First-principles data

Q: What does r²SCAN give for Li2O6PbTe [Pnn2]?
A: The hole mass (along c) is 1.9 m_e, the hole mass (along a) is 7.4 m_e and the hole mass (along b) is 9.9 m_e.

Q: What does r²SCAN give for PrRu2Si2 [I4/mmm]?
A: The bulk modulus is 136 GPa.

Q: What does r2SCAN+U give for NiCrTeO6 [P-31c]?
A: The states at the Fermi level per eV per atom of its element (Ni 3d) is 0.009, the states at the Fermi level per eV per atom of its element (Cr 3d) is 0.14, the states at the Fermi level per eV per atom of its element (Te 5s) is 0.003, the states at the Fermi level per eV per atom of its element (Te 5p) is 0.001 and the states at the Fermi level per eV per atom of its element (O 2p) is 0.033.

Q: What does r²SCAN give for Pd5Sn [C2/m]?
A: The elastic constant (C46) is -9.5 GPa.

Q: What does r²SCAN give for AlAuSn [P4/nmm]?
A: The states at the Fermi level per eV per atom of its element (Au 5d) is 0.089, the states at the Fermi level per eV per atom of its element (Al 3p) is 0.22, the states at the Fermi level per eV per atom of its element (Sn 5s) is 0.11 and the states at the Fermi level per eV per atom of its element (Sn 5p) is 0.36.

Q: What does r²SCAN give for Mn2RhTa3 [P4/mmm]?
A: The net moment is 0.00 μB per atom.

Task: estimate the r²SCAN result for B2GaRu2 [I4/mmm].
Answer: interband ε2 (3 eV) 17 and interband ε2 (5 eV) 11

Task: estimate the r²SCAN result for OScZr3 [Pm-3m].
Answer: electrons per atom (filled shells, Sc 3d) 1.8, band centre from the Fermi level (filled shells, Sc 3d) -1.06 eV, electrons per atom (filled shells, Zr 4d) 3.0, band centre from the Fermi level (filled shells, Zr 4d) -1.56 eV, electrons per atom (filled shells, O 2p) 4.8 and band centre from the Fermi level (filled shells, O 2p) -6.95 eV